With hybrid DFT (HSE06), we obtain for InBF4 [I-42m] a D_calc of 3.022 g cm⁻³, a mean nearest-neighbor separation of 1.652 angstrom, a cell length a of 5.535 angstrom, a c of 7.232 angstrom and an average distance from the In site to its 8 nearest neighbors of 2.956 angstrom.

With DFT (r2SCAN), we obtain for RuW3O8 [Immm, orthorhombic] a D_calc of 9.814 g cm⁻³, a mean nearest-neighbor separation of 1.970 angstrom, a cell length a of 5.589 angstrom, a unit cell dimension b of 6.855 angstrom, a c of 6.894 angstrom and an avg. distance from Ru to its 6 NNs of 2.034 angstrom.

With DFT (r2SCAN), we obtain for Pt2Zn2Ga [P-3m1, trigonal] a D_calc of 12.14 g cm⁻³, a mean nearest-neighbor separation of 2.531 angstrom, a cell length a of 4.205 angstrom, a c of 5.277 angstrom and an average distance from the Ga site to its 6 nearest neighbors of 2.559 angstrom.

With DFT (r2SCAN), we obtain for CaMg2NBi [P4/mmm, tetragonal] a D_calc of 5.403 g cm⁻³, a mean nearest-neighbor separation of 2.444 angstrom, a cell length a of 4.433 angstrom, a c of 4.875 angstrom and an average distance from the Bi site to its 12 nearest neighbors of 3.241 angstrom.

With r2SCAN+rVV10, we obtain for Sn3WS6Se2 [P3m1] a D_calc of 5.431 g cm⁻³, a mean nearest-neighbor separation of 2.552 angstrom, a cell length a of 3.602 angstrom, a c of 24.22 angstrom and an average distance from the W site to its 6 nearest neighbors of 2.530 angstrom.

With DFT (PBEsol), we obtain for Na3Ag2AuCl6 [C2/m, monoclinic] a D_calc of 3.510 g cm⁻³, a mean nearest-neighbor separation of 2.406 angstrom, a cell length a of 7.163 angstrom, a unit cell dimension b of 12.34 angstrom, a c of 7.758 angstrom and a β angle of the conventional unit cell of 106.6 °.

Calculations on K2BaW2O8 [R-3m, rhombohedral] with hybrid DFT (HSE06) yield a D_calc of 5.094 g cm⁻³, a mean nearest-neighbor separation of 1.986 angstrom, a cell length a of 6.134 angstrom, a c of 21.35 angstrom and an avg. distance from W to its 4 NNs of 1.773 angstrom.

With DFT (r2SCAN), we obtain for V3Cr7W2 [Immm] a D_calc of 9.746 g cm⁻³, a mean nearest-neighbor separation of 2.503 angstrom, a cell length a of 4.147 angstrom, a unit cell dimension b of 5.860 angstrom, a c of 12.40 angstrom and an avg. distance from W to its 8 NNs of 2.552 angstrom.

Calculations on RbLi2InBr5Cl [P1, triclinic] with DFT (r2SCAN) yield a D_calc of 3.353 g cm⁻³, a mean nearest-neighbor separation of 2.693 angstrom, a cell length a of 6.748 angstrom, a unit cell dimension b of 6.760 angstrom, a c of 8.872 angstrom and an avg. distance from Cl to its 3 NNs of 2.572 angstrom.

Calculations on CuLuS2 [R-3m, rhombohedral] with DFT (PBEsol) yield a D_calc of 7.174 g cm⁻³, a mean nearest-neighbor separation of 2.576 angstrom, a cell length a of 3.781 angstrom, a c of 16.98 angstrom and an average distance from the Cu site to its 6 nearest neighbors of 2.550 angstrom.

With DFT (r2SCAN), we obtain for HfTiN [Cmmm, orthorhombic] a D_calc of 9.635 g cm⁻³, a mean nearest-neighbor separation of 2.132 angstrom, an avg. distance from Ti to its 3 NNs of 2.103 angstrom and an avg. distance from Hf to its 3 NNs of 2.212 angstrom.

Calculations on Ta4PdPt5 [Amm2] with DFT (r2SCAN) yield a D_calc of 18.77 g cm⁻³, a mean nearest-neighbor separation of 2.775 angstrom, a cell length a of 3.976 angstrom, a unit cell dimension b of 3.991 angstrom, a c of 20.13 angstrom and an avg. distance from Pd to its 12 NNs of 2.832 angstrom.

Calculations on InVO4 [I4_1/a, tetragonal] with DFT (r2SCAN) yield a D_calc of 5.810 g cm⁻³, a mean nearest-neighbor separation of 1.811 angstrom, a cell length a of 4.898 angstrom, a c of 10.95 angstrom and an average distance from the In site to its 8 nearest neighbors of 2.283 angstrom. In experiments on InVO4 (phase not stated), the density is 4.61 g/cm³ (crystalline phase).

Calculations on ScTiP2 [R-3m, rhombohedral] with DFT (r2SCAN) yield a D_calc of 3.790 g cm⁻³, a mean nearest-neighbor separation of 2.545 angstrom, a cell length a of 3.622 angstrom, a c of 17.91 angstrom and an average distance from the Ti site to its 6 nearest neighbors of 2.520 angstrom.

With DFT (r2SCAN), we obtain for Nb5TaC3N3 [P3m1, trigonal] a D_calc of 9.191 g cm⁻³, a mean nearest-neighbor separation of 2.211 angstrom, a cell length a of 3.029 angstrom, a c of 16.46 angstrom and an average distance from the Ta site to its 6 nearest neighbors of 2.214 angstrom.

Calculations on GaSbSe4 [P-42c] with HSE06+D3 yield a D_calc of 4.332 g cm⁻³, a mean nearest-neighbor separation of 2.442 angstrom, a cell length a of 6.448 angstrom, a c of 9.356 angstrom and an average distance from the Sb site to its 4 nearest neighbors of 2.495 angstrom.

With DFT (r2SCAN), we obtain for Ag2ZnSiS2Te2 [Fmm2] a D_calc of 5.178 g cm⁻³, a mean nearest-neighbor separation of 2.385 angstrom, a cell length a of 7.855 angstrom, a unit cell dimension b of 8.346 angstrom, a c of 12.30 angstrom and an average distance from the Si site to its 4 nearest neighbors of 2.341 angstrom.

Calculations on MgZn4Te2Se3 [P1, triclinic] with DFT (r2SCAN) yield a D_calc of 5.016 g cm⁻³, a mean nearest-neighbor separation of 2.512 angstrom, a cell length a of 5.912 angstrom, a unit cell dimension b of 7.216 angstrom, a c of 7.232 angstrom and an avg. distance from Se to its 4 NNs of 2.494 angstrom.

With hybrid DFT (HSE06), we obtain for Li4CuNBrCl [Imm2] a D_calc of 2.785 g cm⁻³, a mean nearest-neighbor separation of 2.095 angstrom, a cell length a of 3.678 angstrom, a unit cell dimension b of 6.096 angstrom, a c of 11.74 angstrom and an avg. distance from Br to its 6 NNs of 2.646 angstrom.

With DFT (PBEsol), we obtain for GdGaO3 [R-3c, rhombohedral] a D_calc of 8.234 g cm⁻³, a mean nearest-neighbor separation of 2.023 angstrom, a cell length a of 5.453 angstrom, a c of 12.92 angstrom and an average distance from the Ga site to its 6 nearest neighbors of 1.966 angstrom.

Calculations on ordered Ba0.75Ca0.25 [Fm-3m, cubic] with DFT (r2SCAN) yield a D_calc of 3.183 g cm⁻³, a mean nearest-neighbor separation of 4.247 angstrom, a cell length a of 9.808 angstrom and an average distance from the Ca site to its 8 nearest neighbors of 4.247 angstrom.

Calculations on TaZn6Al [P4/mmm] with DFT (PBEsol) yield a D_calc of 8.581 g cm⁻³, a mean nearest-neighbor separation of 2.694 angstrom, a cell length a of 3.809 angstrom, a c of 8.004 angstrom and an average distance from the Zn site to its 12 nearest neighbors of 2.740 angstrom.

With DFT (r2SCAN), we obtain for Sr2Ni2In5Sn [C2, monoclinic] a D_calc of 6.715 g cm⁻³, a mean nearest-neighbor separation of 2.716 angstrom, a cell length a of 6.603 angstrom, a unit cell dimension b of 11.18 angstrom, a c of 6.605 angstrom and a β angle of the conventional unit cell of 90.33 °.

Calculations on YVSe4 [I41/amd] with DFT (r2SCAN) yield a D_calc of 4.538 g cm⁻³, a mean nearest-neighbor separation of 2.370 angstrom, a cell length a of 9.384 angstrom, a c of 7.575 angstrom and an average distance from the Se site to the atoms in its nearest-neighbour shell of 2.254 angstrom.